{"formula": "AlInCu2O4", "sg": "P2/m", "xc": "DFT-PBEsol", "mh* (harmonic average over directions) [m_e]": 1.126, "G_Hill [GPa]": 55.25, "isotropic Young's modulus in the Voigt–Reuss–Hill (VRH) scheme [GPa]": 148.2, "ν (Hill average)": 0.341, "longitudinal sound velocity vl (polycrystalline) [km s⁻¹]": 6.231}
{"formula": "SnCs2P2", "sg": "Ibam", "xc": "DFT (LDA)", "mh* (harmonic average over directions) [m_e]": 0.885}
{"formula": "MgSnPAs", "sg": "I212121", "xc": "GLLB-SC", "mh* (harmonic average over directions) [m_e]": 0.339}
{"formula": "CdMg3O4", "sg": "Cmmm", "xc": "r²SCAN+D3(BJ)-ATM", "remark": "doubtful", "mh* (harmonic average over directions) [m_e]": 1.367}
{"formula": "PtSiS", "sg": "Pca21", "xc": "DFT (LDA)", "mh* (harmonic average over directions) [m_e]": 0.395}
{"formula": "CsO", "sg": "Immm", "xc": "DFT-PBEsol", "mh* (harmonic average over directions) [m_e]": 1.508}
{"formula": "Y2Se3", "sg": "C2/c", "xc": "DFT (LDA)", "mh* (harmonic average over directions) [m_e]": 0.366}
{"formula": "RbCsGeF4Br2", "sg": "I-4m2", "xc": "DFT (r2SCAN)", "remark": "doubtful", "mh* (harmonic average over directions) [m_e]": 3.157}
{"formula": "IrCsS2", "sg": "R3m", "xc": "TASK", "mh* (harmonic average over directions) [m_e]": 0.898}
{"formula": "InSbSSe2", "sg": "P3m1", "xc": "r²SCAN+D3(BJ)", "mh* (harmonic average over directions) [m_e]": 0.527}
{"formula": "Zn3STe2", "sg": "Imm2", "xc": "DFT (LDA)", "mh* (harmonic average over directions) [m_e]": 0.197}
{"formula": "Cs2K2NaLi3Te4", "sg": "Fmm2", "xc": "DFT-PBEsol", "mh* (harmonic average over directions) [m_e]": 0.787, "G_Hill [GPa]": 8.81, "isotropic Young's modulus in the Voigt–Reuss–Hill (VRH) scheme [GPa]": 22.52, "highest Γ-point phonon frequency of the simulation cell [cm⁻¹]": 307.1, "E_mix (ref. CsKNa2Te2 and CsKLi2Te2, both P4mm) [meV/atom]": 10.19, "ν (Hill average)": 0.279}
{"formula": "CaBaC4N4S4", "sg": "C2", "xc": "DFT-PBEsol", "mh* (harmonic average over directions) [m_e]": 1.866, "G_Hill [GPa]": 10.01, "isotropic Young's modulus in the Voigt–Reuss–Hill (VRH) scheme [GPa]": 26.31, "ν (Hill average)": 0.315, "longitudinal sound velocity vl (polycrystalline) [km s⁻¹]": 3.803}
{"formula": "SnMgF6", "sg": "Fm-3m", "xc": "PBEsol+D3(BJ)-ATM", "remark": "doubtful", "mh* (harmonic average over directions) [m_e]": 2.775}
{"formula": "In2Te5", "sg": "C2/m", "xc": "r²SCAN+D3(BJ)", "remark": "doubtful", "mh* (harmonic average over directions) [m_e]": 0.304}
{"formula": "Zn4HgTe5", "sg": "R3m", "xc": "TM", "mh* (harmonic average over directions) [m_e]": 0.207}
{"formula": "Ga5In3P8", "sg": "P3m1", "xc": "r²SCAN+rVV10", "mh* (harmonic average over directions) [m_e]": 0.313}
{"formula": "ScK2SbTe4", "sg": "P2/m", "xc": "HLE17", "mh* (harmonic average over directions) [m_e]": 0.707}
{"formula": "PbB2HfO6", "sg": "R-3", "xc": "DFT (LDA)", "mh* (harmonic average over directions) [m_e]": 1.488}
{"formula": "SrCaMgN6C6O6", "sg": "R3", "xc": "r²SCAN+D3(BJ)-ATM", "mh* (harmonic average over directions) [m_e]": 2.694, "highest Γ-point phonon frequency of the simulation cell [cm⁻¹]": 1580, "E_mix (ref. Ca2MgN6C6O6 and Sr2MgN6C6O6, both R-3) [meV/atom]": 2.280}
{"formula": "MgSiAs2", "sg": "Pna21", "xc": "DFT (LDA)", "mh* (harmonic average over directions) [m_e]": 0.288}
{"formula": "HfZnO3", "sg": "R3c", "xc": "DFT (r2SCAN)", "mh* (harmonic average over directions) [m_e]": 2.720}
{"formula": "ScPO4", "sg": "P21/c", "xc": "DFT (r2SCAN)", "mh* (harmonic average over directions) [m_e]": 1.182}
{"formula": "Cd2SrRbKS4", "sg": "Cm", "xc": "r²SCAN+D3(BJ)-ATM", "remark": "doubtful", "mh* (harmonic average over directions) [m_e]": 1.123}
{"formula": "Al2ScYN4", "sg": "P2/m", "xc": "mBEEF", "mh* (harmonic average over directions) [m_e]": 0.475}
{"formula": "RbCl2F", "sg": "P4/mmm", "xc": "DFT-PBEsol", "remark": "doubtful", "mh* (harmonic average over directions) [m_e]": 2.277}
{"formula": "K4RbF5", "sg": "C2/m", "xc": "DFT (r2SCAN)", "remark": "doubtful", "mh* (harmonic average over directions) [m_e]": 2.929}
{"formula": "GaSrBS4", "sg": "P4/nbm", "xc": "r²SCAN+D3(BJ)-ATM+SOC", "mh* (harmonic average over directions) [m_e]": 0.763}
{"formula": "KRb5O2Te", "sg": "P4/mmm", "xc": "DFT (r2SCAN)", "remark": "doubtful", "mh* (harmonic average over directions) [m_e]": 1.476}
{"formula": "spinel Al2MgSe4", "xc": "TASK", "mh* (harmonic average over directions) [m_e]": 0.680}
{"formula": "SnCa6O8", "sg": "Fm-3m", "xc": "DFT-PBEsol", "mh* (harmonic average over directions) [m_e]": 1.038, "G_Hill [GPa]": 68.24, "isotropic Young's modulus in the Voigt–Reuss–Hill (VRH) scheme [GPa]": 168.6, "stiffness matrix element C11 [GPa]": 201.1, "stiffness matrix element C12 [GPa]": 58.64}
{"formula": "KBaSb", "sg": "P63/mmc", "xc": "MVS", "mh* (harmonic average over directions) [m_e]": 0.226}